Computed values

[r2SCAN] ZrCuGaGe (zirconium copper gallium germanide) (P4/nmm, tetragonal): electronic density of states at the Fermi level N(EF) = 0.49 per eV per atom
[r2SCAN] Mn2CuZn9 intermetallic (P-1, triclinic): electronic density of states at the Fermi level N(EF) = 0.36 per eV per atom
[r2SCAN] Ca2La2Rh (P4/mmm): electronic density of states at the Fermi level N(EF) = 0.86 per eV per atom
[r2SCAN] W4Rh5Cu (Pmmm): electronic density of states at the Fermi level N(EF) = 0.60 per eV per atom